formula, system, method, remark, r(C-H) [Å], r(C-N) [Å], height relative to the topmost heavy atom of the surface before adsorption [Å]
"dehydrated a-SiO₂ (strained, exposed Si sites, 1.4 free OH nm⁻²)", "C atom (in C9H17N2Zr; bonded to 3 H and N; one of 4 alike) of reacted ZrCp(NMe2)3 (split into C9H17N2Zr (on O) and C2H6N (on Si)), surface concentration Γ = 0.69 nm⁻²", r2SCAN+rVV10, "one small patch, and a learned potential made the glass; the surface is metastable, as it has a lower form; other products may be lower", 1.10, 1.45, 0.9